First-principles data

With HSE06, we obtain for chlorine at the oxygen position (Cl_O) (4-fold site) in BaNb4O6 (Cmmm, #65) (1 in 18) (remark: doubtful: it includes the strain energy of another functional's geometry) a substitution energy E_sub of 5.92 eV.
Calculations on Pb substituting for Cu in CuAu-ordered CuAlSe2 (P-4m2) (1 in 8) with vdW-DF2 (remark: doubtful: it includes the strain energy of another functional's geometry) yield a substitution energy E_sub of 0.80 eV.
Calculations on Cd substituting for Zn (site 2 of 3) in Ca2Zn4Ga3Al (P-4m2) (1 in 16) with PBEsol yield a substitution energy E_sub of 0.24 eV.
With LDA, we obtain for antimony at the silicon position (Sb_Si) (site 1 of 3) in Co2MoSi3 (R3m, #160) (1 in 12) (remark: doubtful: it includes the strain energy of another functional's geometry) a substitution energy E_sub of 1.90 eV.